When substitutional O on the S site adjacent to substitutional Se on the S site in 2H-molybdenum disulphide in P6_3/mmc, No. 194 (2H polytype, at the measured lattice, charge 0, C1 symmetry, local vibrational mode: the highest of 4) is calculated with RPBE, the wave number within the harmonic approximation is 533 cm^-1.
When the band of the Si-O stretch of OH bonded to Si (the 2nd highest in wavenumber of 3 such; one mode per cell) at the reacting site after the step (O)2Hf(NEtMe)2* + H2O → (O)2Hf(NEtMe)(OH)* + HNEtMe (earlier: Hf(NEtMe)4 binds at O-H and loses NEtMe as HNEtMe, then the grafted group loses NEtMe as HNEtMe to another O-H) on amorphous SiO2 surface with 4.1 OH groups per nm² (1.5 nm² cell) is calculated with DFT-PBEsol (remark: such values missed their lab check in r2SCAN+rVV10; one small patch, and a learned potential made the glass; the product may have lower forms), the wave number (harmonic) is 1003 cm^-1.
When the band of the in-plane vibration of H bonded to three Mo (mixed with the up-and-down vibration of H bonded to three Mo; the higher in wavenumber of 2 such; one mode per cell) at the reacting site after the step Et* → CH2=CH2* + H* (earlier: Et is adsorbed alone) on bare (110)-oriented Mo (1.1 nm² cell) is calculated with r2SCAN+rVV10 (remark: such values missed their lab check in r2SCAN+rVV10; the product may have lower forms), the wave number (harmonic) is 856 cm^-1 and the harmonic frequency of the deuterated isotopologue (D replacing H) is 606 cm^-1.
We ran HSE06 at r2SCAN's lattice on substitutional F on the O site adjacent to substitutional Si on the Hf site in ferroelectric orthorhombic hafnia (charge +1, at a 3-fold site of O, C1 symmetry, local vibrational mode: the 3rd highest of 3, mostly of atoms other than the defect's Si and F) (remark: its lab check passed, but had no case like this) and found that its wave number within the harmonic approximation is 857 cm^-1.
When substitutional F on the O site adjacent to substitutional Si on the Ge site in hexagonal germania (charge +1, C1 symmetry, local vibrational mode: the 2nd highest of 9) is calculated with HSE06 at r2SCAN's lattice (remark: its lab check passed, but had no case like this; may lie within the host's longitudinal optical band), the wave number within the harmonic approximation is 1058 cm^-1.
We ran rev-vdW-DF2 on the band of the symmetric Ir-Si stretch of SiH bonded to three Ir (mixed with the bend of IrH bonded to 9 Ir and Si; 2 modes per cell) at the reacting site after the step SiH2Cl* → SiH2* + Cl* (earlier: SiH2Cl2 dissociates at its bond to Cl) on bare Ir(111) (1.0 nm² cell) (remark: such values missed their lab check in r2SCAN+rVV10; one H had left the Si atom beforehand, which the equation doesn't show; the product may have lower forms) and found that its intensity-weighted ⟨ν̃_harm⟩ is 442 cm^-1.
When the band of the rock of NH2 bonded to Si (the highest in wavenumber of 3 such; one mode per cell) at the reacting site before the step N-H* + N-Hf(NH2)3* → (N)2Hf(NH2)2* + NH3 (earlier: HfCl4 binds at N-H and loses Cl as HCl, then NH3 replaces the grafted group's Cl with NH2, releasing HCl (three times)) on β-Si3N4(0001) (NH2: 6.0 nm⁻², NH: 6.0 nm⁻²) (1.5 nm² cell) is calculated with r2SCAN+rVV10 (remark: such values missed their lab check in r2SCAN+rVV10), the wave number (harmonic) is 975 cm^-1 and the harmonic frequency of the deuterated isotopologue (D replacing H) is 752 cm^-1.
We ran DFT-PBEsol on the band of the N-C stretch of CH2 bonded to C and N (mixed with the rock of CH3 bonded to C; the higher in wavenumber of 2 such; one mode per cell) at the reacting site after the step Si-H* + Hf(NEt2)4 → Si-Hf(NEt2)3* + HNEt2 on H-saturated Si(100)-2×1 (two H per dimer, one on each Si) (1.2 nm² cell) (remark: the product may have lower forms) and found that its wave number (harmonic) is 1193 cm^-1.